When Ag2Au (Immm) is calculated with G0W0 from r2SCAN, the inelastic lifetime τ of 2 eV electrons in the G0W0 approximation is 15.3 fs, the electron IMFP at 2 eV (G0W0) is 22.3 nm, the electron IMFP at 5 eV (G0W0) is 4.5 nm, the inelastic lifetime τ of 2 eV holes in the G0W0 approximation is 22.1 fs and the hole IMFP at 2 eV (G0W0) is 16.4 nm.
When TlPb6Bi3 (R-3m) (start: r²SCAN) is calculated with G0W0 from r2SCAN, the inelastic lifetime τ of 2 eV electrons in the G0W0 approximation is 8.7 fs, the electron IMFP at 2 eV (G0W0) is 7.4 nm, the inelastic lifetime τ of 2 eV holes in the G0W0 approximation is 7.6 fs, the hole IMFP at 2 eV (G0W0) is 6.1 nm and the electron IMFP at 5 eV (G0W0) is 1.4 nm.
When LiSb2 (Fm-3m) is calculated with G0W0 from r2SCAN, the inelastic lifetime τ of 2 eV electrons in the G0W0 approximation is 7.2 fs, the electron IMFP at 2 eV (G0W0) is 9.8 nm, the electron IMFP at 5 eV (G0W0) is 2.9 nm, the inelastic lifetime τ of 2 eV holes in the G0W0 approximation is 7.5 fs and the hole IMFP at 2 eV (G0W0) is 10.0 nm.
We ran G0W0 from r2SCAN on Ta4GeSi7 (C2) (start: r²SCAN) and found that its inelastic lifetime τ of 2 eV electrons in the G0W0 approximation is 13.8 fs, its electron IMFP at 2 eV (G0W0) is 7.2 nm, its inelastic lifetime τ of 2 eV holes in the G0W0 approximation is 14.7 fs, its hole IMFP at 2 eV (G0W0) is 6.9 nm and its electron IMFP at 5 eV (G0W0) is 1.6 nm.
We ran G0W0 from r2SCAN on AgTe2 (P-3m1) and found that its inelastic lifetime τ of 2 eV electrons in the G0W0 approximation is 3.0 fs, its electron IMFP at 2 eV (G0W0) is 1.7 nm, its electron IMFP at 5 eV (G0W0) is 2.4 nm, its inelastic lifetime τ of 2 eV holes in the G0W0 approximation is 4.6 fs and its hole IMFP at 2 eV (G0W0) is 4.0 nm.
When Mg2SnN (P63/mmc) is calculated with G0W0 from r2SCAN, the inelastic lifetime τ of 2 eV electrons in the G0W0 approximation is 7.1 fs, the electron IMFP at 2 eV (G0W0) is 11.4 nm, the electron IMFP at 5 eV (G0W0) is 2.2 nm, the inelastic lifetime τ of 2 eV holes in the G0W0 approximation is 4.9 fs and the hole IMFP at 2 eV (G0W0) is 2.7 nm.
We ran G0W0 from r2SCAN on Zr2Se3 (R-3) (start: r²SCAN) and found that its inelastic lifetime τ of 2 eV electrons in the G0W0 approximation is 2.4 fs, its electron IMFP at 2 eV (G0W0) is 0.6 nm, its inelastic lifetime τ of 2 eV holes in the G0W0 approximation is 12.5 fs, its hole IMFP at 2 eV (G0W0) is 3.9 nm and its electron IMFP at 5 eV (G0W0) is 0.6 nm.
When LiAg2Sb (Fm-3m) is calculated with G0W0 from r2SCAN, the inelastic lifetime τ of 2 eV electrons in the G0W0 approximation is 11.4 fs, the electron IMFP at 2 eV (G0W0) is 9.0 nm, the electron IMFP at 5 eV (G0W0) is 3.3 nm, the inelastic lifetime τ of 2 eV holes in the G0W0 approximation is 10.7 fs and the hole IMFP at 2 eV (G0W0) is 10.0 nm.
We ran G0W0 from r2SCAN on MgSc3N4 (Pm-3m) and found that its inelastic lifetime τ of 2 eV electrons in the G0W0 approximation is 11.1 fs, its electron IMFP at 2 eV (G0W0) is 6.3 nm, its electron IMFP at 5 eV (G0W0) is 1.2 nm, its inelastic lifetime τ of 2 eV holes in the G0W0 approximation is 1.1 fs and its hole IMFP at 2 eV (G0W0) is 0.3 nm.
We ran G0W0 from r2SCAN on Y2Au6Cd (Immm) and found that its inelastic lifetime τ of 2 eV electrons in the G0W0 approximation is 9.5 fs, its electron IMFP at 2 eV (G0W0) is 3.9 nm, its electron IMFP at 5 eV (G0W0) is 0.8 nm, its inelastic lifetime τ of 2 eV holes in the G0W0 approximation is 8.4 fs and its hole IMFP at 2 eV (G0W0) is 4.7 nm.
We ran G0W0 from r2SCAN on Ta2WTc (Fm-3m) and found that its inelastic lifetime τ of 2 eV electrons in the G0W0 approximation is 19.4 fs, its electron IMFP at 2 eV (G0W0) is 8.2 nm, its electron IMFP at 5 eV (G0W0) is 1.3 nm, its inelastic lifetime τ of 2 eV holes in the G0W0 approximation is 7.6 fs and its hole IMFP at 2 eV (G0W0) is 3.1 nm.
We ran G0W0 from r2SCAN on Sc3S4 (Cmmm) (start: r²SCAN) and found that its inelastic lifetime τ of 2 eV electrons in the G0W0 approximation is 2.3 fs, its electron IMFP at 2 eV (G0W0) is 0.5 nm, its inelastic lifetime τ of 2 eV holes in the G0W0 approximation is 32.5 fs, its hole IMFP at 2 eV (G0W0) is 8.4 nm and its electron IMFP at 5 eV (G0W0) is 0.6 nm.
We ran G0W0 from r2SCAN on GaAl2C (P63/mmc) and found that its inelastic lifetime τ of 2 eV electrons in the G0W0 approximation is 17.6 fs, its electron IMFP at 2 eV (G0W0) is 19.0 nm, its electron IMFP at 5 eV (G0W0) is 3.2 nm, its inelastic lifetime τ of 2 eV holes in the G0W0 approximation is 7.9 fs and its hole IMFP at 2 eV (G0W0) is 6.2 nm.
We ran G0W0 from r2SCAN on Ag2AuGe (Pmm2) and found that its inelastic lifetime τ of 2 eV electrons in the G0W0 approximation is 11.2 fs, its electron IMFP at 2 eV (G0W0) is 12.3 nm, its electron IMFP at 5 eV (G0W0) is 2.9 nm, its inelastic lifetime τ of 2 eV holes in the G0W0 approximation is 13.6 fs and its hole IMFP at 2 eV (G0W0) is 8.7 nm.
When Bi3Se4 (R-3m) is calculated with G0W0 from r2SCAN, the inelastic lifetime τ of 2 eV electrons in the G0W0 approximation is 4.1 fs, the electron IMFP at 2 eV (G0W0) is 2.5 nm, the electron IMFP at 5 eV (G0W0) is 2.0 nm, the inelastic lifetime τ of 2 eV holes in the G0W0 approximation is 17.9 fs and the hole IMFP at 2 eV (G0W0) is 5.8 nm.
When Cu4Zn3Al (R-3m) (start: r²SCAN) is calculated with G0W0 from r2SCAN, the inelastic lifetime τ of 2 eV electrons in the G0W0 approximation is 25.9 fs, the electron IMFP at 2 eV (G0W0) is 26.7 nm, the inelastic lifetime τ of 2 eV holes in the G0W0 approximation is 19.7 fs, the hole IMFP at 2 eV (G0W0) is 15.4 nm and the electron IMFP at 5 eV (G0W0) is 4.9 nm.
When InGa3 (Pm-3m) is calculated with G0W0 from r2SCAN, the inelastic lifetime τ of 2 eV electrons in the G0W0 approximation is 14.9 fs, the electron IMFP at 2 eV (G0W0) is 24.3 nm, the electron IMFP at 5 eV (G0W0) is 4.4 nm, the inelastic lifetime τ of 2 eV holes in the G0W0 approximation is 10.9 fs and the hole IMFP at 2 eV (G0W0) is 15.6 nm.
We ran G0W0 from r2SCAN on Sn5Te6 (R-3m) (start: r²SCAN) and found that its inelastic lifetime τ of 2 eV electrons in the G0W0 approximation is 12.9 fs, its electron IMFP at 2 eV (G0W0) is 4.7 nm, its inelastic lifetime τ of 2 eV holes in the G0W0 approximation is 4.7 fs, its hole IMFP at 2 eV (G0W0) is 2.5 nm and its electron IMFP at 5 eV (G0W0) is 1.5 nm.
We ran G0W0 from r2SCAN on LiNiH3 (Pm-3m) and found that its inelastic lifetime τ of 2 eV electrons in the G0W0 approximation is 3.2 fs, its electron IMFP at 2 eV (G0W0) is 3.5 nm, its electron IMFP at 5 eV (G0W0) is 1.7 nm, its inelastic lifetime τ of 2 eV holes in the G0W0 approximation is 8.9 fs and its hole IMFP at 2 eV (G0W0) is 1.3 nm.
When HfBeAs (P-6m2) is calculated with G0W0 from r2SCAN, the inelastic lifetime τ of 2 eV electrons in the G0W0 approximation is 7.3 fs, the electron IMFP at 2 eV (G0W0) is 4.8 nm, the electron IMFP at 5 eV (G0W0) is 1.2 nm, the inelastic lifetime τ of 2 eV holes in the G0W0 approximation is 9.7 fs and the hole IMFP at 2 eV (G0W0) is 6.5 nm.
We ran G0W0 from r2SCAN on half-Heusler TiNiSb (start: r²SCAN) and found that its inelastic lifetime τ of 2 eV electrons in the G0W0 approximation is 1.3 fs, its electron IMFP at 2 eV (G0W0) is 0.7 nm, its inelastic lifetime τ of 2 eV holes in the G0W0 approximation is 9.2 fs, its hole IMFP at 2 eV (G0W0) is 2.4 nm and its electron IMFP at 5 eV (G0W0) is 0.9 nm.
When LiAu2Sb (Pmmn) (start: r²SCAN) is calculated with G0W0 from r2SCAN, the inelastic lifetime τ of 2 eV electrons in the G0W0 approximation is 11.8 fs, the electron IMFP at 2 eV (G0W0) is 9.2 nm, the inelastic lifetime τ of 2 eV holes in the G0W0 approximation is 12.6 fs, the hole IMFP at 2 eV (G0W0) is 8.3 nm and the electron IMFP at 5 eV (G0W0) is 2.4 nm.
We ran G0W0 from r2SCAN on CuHg (Pm-3m) and found that its inelastic lifetime τ of 2 eV electrons in the G0W0 approximation is 19.6 fs, its electron IMFP at 2 eV (G0W0) is 28.1 nm, its electron IMFP at 5 eV (G0W0) is 5.7 nm, its inelastic lifetime τ of 2 eV holes in the G0W0 approximation is 23.7 fs and its hole IMFP at 2 eV (G0W0) is 13.9 nm.
We ran G0W0 from r2SCAN on NbNiH3 (Cmcm) and found that its inelastic lifetime τ of 2 eV electrons in the G0W0 approximation is 3.1 fs, its electron IMFP at 2 eV (G0W0) is 1.1 nm, its electron IMFP at 5 eV (G0W0) is 0.5 nm, its inelastic lifetime τ of 2 eV holes in the G0W0 approximation is 6.1 fs and its hole IMFP at 2 eV (G0W0) is 1.2 nm.
We ran G0W0 from r2SCAN on MgScTe2 (Pmma) (start: r²SCAN) and found that its inelastic lifetime τ of 2 eV electrons in the G0W0 approximation is 1.5 fs, its electron IMFP at 2 eV (G0W0) is 0.5 nm, its inelastic lifetime τ of 2 eV holes in the G0W0 approximation is 11.7 fs, its hole IMFP at 2 eV (G0W0) is 4.3 nm and its electron IMFP at 5 eV (G0W0) is 0.6 nm.
We ran G0W0 from r2SCAN on HgZn2 (Cmcm) (start: r²SCAN) and found that its inelastic lifetime τ of 2 eV electrons in the G0W0 approximation is 17.6 fs, its electron IMFP at 2 eV (G0W0) is 26.2 nm, its inelastic lifetime τ of 2 eV holes in the G0W0 approximation is 14.4 fs, its hole IMFP at 2 eV (G0W0) is 20.2 nm and its electron IMFP at 5 eV (G0W0) is 4.7 nm.
When PdP (P63/mmc) is calculated with G0W0 from r2SCAN, the inelastic lifetime τ of 2 eV electrons in the G0W0 approximation is 6.1 fs, the electron IMFP at 2 eV (G0W0) is 3.7 nm, the electron IMFP at 5 eV (G0W0) is 2.4 nm, the inelastic lifetime τ of 2 eV holes in the G0W0 approximation is 7.8 fs and the hole IMFP at 2 eV (G0W0) is 4.7 nm.
When Zr3TaC4 (Cmmm) (start: r²SCAN) is calculated with G0W0 from r2SCAN, the inelastic lifetime τ of 2 eV electrons in the G0W0 approximation is 11.1 fs, the electron IMFP at 2 eV (G0W0) is 8.7 nm, the inelastic lifetime τ of 2 eV holes in the G0W0 approximation is 15.2 fs, the hole IMFP at 2 eV (G0W0) is 10.4 nm and the electron IMFP at 5 eV (G0W0) is 1.3 nm.
We ran G0W0 from r2SCAN on MgIn (P4/mmm) and found that its inelastic lifetime τ of 2 eV electrons in the G0W0 approximation is 10.9 fs, its electron IMFP at 2 eV (G0W0) is 16.4 nm, its electron IMFP at 5 eV (G0W0) is 3.6 nm, its inelastic lifetime τ of 2 eV holes in the G0W0 approximation is 9.0 fs and its hole IMFP at 2 eV (G0W0) is 11.7 nm.
When Sc4BiS2 (Cmcm) is calculated with G0W0 from r2SCAN, the inelastic lifetime τ of 2 eV electrons in the G0W0 approximation is 3.6 fs, the electron IMFP at 2 eV (G0W0) is 0.6 nm, the electron IMFP at 5 eV (G0W0) is 0.3 nm, the inelastic lifetime τ of 2 eV holes in the G0W0 approximation is 5.8 fs and the hole IMFP at 2 eV (G0W0) is 4.4 nm.
We ran G0W0 from r2SCAN on ScTi3Mo3 (R-3) (start: r²SCAN) and found that its inelastic lifetime τ of 2 eV electrons in the G0W0 approximation is 5.6 fs, its electron IMFP at 2 eV (G0W0) is 1.3 nm, its inelastic lifetime τ of 2 eV holes in the G0W0 approximation is 3.4 fs, its hole IMFP at 2 eV (G0W0) is 0.6 nm and its electron IMFP at 5 eV (G0W0) is 0.4 nm.
When MgCdIn2 (F-43m) is calculated with G0W0 from r2SCAN, the inelastic lifetime τ of 2 eV electrons in the G0W0 approximation is 10.5 fs, the electron IMFP at 2 eV (G0W0) is 16.1 nm, the electron IMFP at 5 eV (G0W0) is 3.4 nm, the inelastic lifetime τ of 2 eV holes in the G0W0 approximation is 8.7 fs and the hole IMFP at 2 eV (G0W0) is 10.7 nm.